Simulation summary

According to r2SCAN meta-GGA, an atomically thin sheet of rhombohedral Sb2S2Te in #160 (1 layer) has a hole mass (harmonic mean over directions) of 0.538 m_e.